Simulation summary

rhombohedral GeSb2Te4 [R3m, #160], isolated sheet, layer count 2 | r²SCAN (remark: doubtful) | electron affinity 5.12 eV
rhombohedral Bi2Te3 [R-3m, #166], isolated sheet, layer count 2 | PBE+D3(BJ) | ionization energy 4.98 eV; vs expt.: Bi2Te3 (R-3m): ionisation energy 5.3 eV (photoemission threshold)
beta-Ge3N4, neutral germanium-site vacancy (V_Ge), Ge-rich environment, 28 atoms per supercell | SevenNet-0 (machine-learned potential) | formation energy 8.53 eV
trigonal C2SiSn [P3m1, #156] | MACE-MPA-0+D3(BJ) (machine-learned potential) | formation energy 0.31 eV/atom
hexagonal AsTi [P63/mmc, #194], neutral titanium self-interstitial (Ti_i), simulation box of 32 atoms | revTPSS | density of states within about 0.4 eV of the Fermi level 0.587 states/eV per atom
orthorhombic CuSn4 [Ccce, #68] | PET-OMAD-S (machine-learned potential) | lowest optical phonon at the zone centre (negative if imaginary) 35.87 cm⁻¹
orthorhombic NbP2Ta [Imm2, #44], neutral niobium-site vacancy (V_Nb), simulation box of 36 atoms | GGA-PBEsol | mean outward shift of the defect site's first shell of neighbours -0.043 Å | largest shift of a host atom 0.083 Å
monoclinic LiNiO2 [C2/m, #12], (100)-oriented surface, 7.1 Å slab | GGA-PBEsol | work function 6.45 eV
orthorhombic HgSe4TeZn4 [Imm2, #44], (100)-oriented surface, 8.4 Å slab | r2SCAN+D4 | electron affinity 4.20 eV
orthorhombic PtW [Pmma, #51], (001)-oriented surface, 10.0 Å slab | rev-vdW-DF2 | work function 5.42 eV
GeSi2C2Sn [I-4m2] | r²SCAN | density of states within about 0.4 eV of the Fermi level 0.087 states/eV per atom
orthorhombic MoNW [Imma, #74], (110)-oriented surface, 4.5 Å slab | GGA-PBEsol | density of states within about 0.2 eV of the Fermi level 0.938 states/eV per atom
trigonal MoTaW [P3m1, #156], neutral molybdenum-on-tantalum antisite defect (Mo_Ta), supercell size: 27 atoms, reference: pure elements | PET-OMat-S (machine-learned potential) | formation energy 0.02 eV
cubic Ag [Fm-3m, #225] | SCC-DFTB (tight binding) | density of states within about 0.4 eV of the Fermi level 0.341 states/eV per atom
orthorhombic Al3As2P [Imm2, #44], (010)-oriented surface, 6.0 Å slab | HSE06@PBE | calculated band gap 1.15 eV
trigonal MoSSe3W [P3m1, #156], neutral sulfur-on-tungsten antisite defect (S_W), simulation box of 24 atoms | PBE+D3(BJ) | mean outward shift of the defect site's first shell of neighbours 0.066 Å | largest shift of a host atom 0.135 Å
trigonal SSeZn2 [P3m1, #156], neutral selenium-on-sulfur antisite defect (Se_S), simulation box of 36 atoms | HSE06@PBE | calculated widest gap near the Fermi level 2.672 eV | calculated gap between filled and empty levels 2.672 eV
ZrTiO4 [Pmn21] | GGA-PBEsol | formation energy -3.20 eV/atom; vs expt.: ZrTiO4 (Pbcn): formation enthalpy -2024.1 kJ/mol (298 K)
tetragonal Cu2Sb2Sr [P4/nmm, #129], (100)-oriented surface, 9.1 Å slab | PET-OMAD-S (machine-learned potential) | surface energy 0.63 J/m2
tetragonal AlGa4P5 [I-4, #82], (100)-oriented surface, 8.7 Å slab | PBE+D3 | ionization energy 4.50 eV
hexagonal KS [P-62m, #189], bromine replacing sulfur (Br_S) (site 2 of 2), Br doping level: 16.7% | GGA-PBE (remark: doubtful) | net spin moment of the cell 0.500 μB | largest spin moment on one atom 0.205 μB
hexagonal Mo3S8Ta [P-6m2, #187], nitrogen replacing sulfur (N_S) (site 1 of 4), N doping level: 12.5% | r2SCAN+D3(BJ) | lattice constant a 3.173 Å | lattice constant c 24.00 Å | mean distance from the doped site to its 3 nearest neighbours 2.035 Å | change in volume per atom -4.538 %
rhombohedral GaInPSb [R3m, #160], cadmium replacing gallium (Cd_Ga), Cd doping level: 14.3% | GGA-PBEsol | lattice constant a 4.191 Å | lattice constant c 21.36 Å | mean distance from the doped site to its 4 nearest neighbours 2.670 Å | change in volume per atom 0.068 %
tetragonal Ga3Zr [I4/mmm, #139] | r2SCAN+rVV10 (remark: doubtful: it includes the strain energy of another functional's geometry) | formation energy -0.54 eV/atom
HgZnS2 [R3m], (11-20) surface, 4.0 Å film | AM05 | surface energy 0.29 J/m2
monoclinic Al3GaMg2O8 [C2/m, #12], indium replacing magnesium (In_Mg), 1/4 substitution | GGA-PBE | substitution energy 5.85 eV
monoclinic GaTe | PET-MAD-S 1.6 (machine-learned potential) (remark: doubtful: it includes the strain energy of another functional's geometry) | formation energy -0.45 eV/atom; vs expt.: formation enthalpy -78.8 kJ/mol (298 K, calorimetry)
GeSiW, thin film exposing the (010) face, film thickness ca. 8 Å, Miller indices {001} in the underlying tetragonal lattice, Pd substitution at the outermost Ge positions | GGA-PBE | density of states within about 0.2 eV of the Fermi level 0.592 states/eV per atom
orthorhombic O9Pb3Ti2Zr [Pmm2, #25], copper replacing lead (Cu_Pb) (site 2 of 2), 1/6 substitution | DFT-LDA (remark: doubtful: the run may have ended in a false, metastable or unconverged electronic or spin state) | net spin moment of the cell 0.000 μB | largest spin moment on one atom 0.000 μB
trigonal AsGa2P [P3m1, #156] | PBE+D3(BJ) (remark: doubtful: it includes the strain energy of another functional's geometry) | formation energy -0.34 eV/atom
monoclinic Nb3Ni8 [C2/m, #12] | MACE-MPA-0 (machine-learned potential) | shear modulus (Hill average) 92.97 GPa | Young's modulus (Hill average) 243.5 GPa | highest zone-centre vibration of the computed cell 238.1 cm⁻¹
cubic AgGeLi2 [Fm-3m, #225], (110)-oriented surface, 6.6 Å slab | GGA-PBEsol | density of states within about 0.2 eV of the Fermi level 0.386 states/eV per atom